DFT results

diffusion of zirconium in bulk molybdenum was studied in PBEsol (remark: the same calculation in r2SCAN missed its lab check), where its migration energy of the Zr–vacancy pair on Mo sites equals 1.35 eV.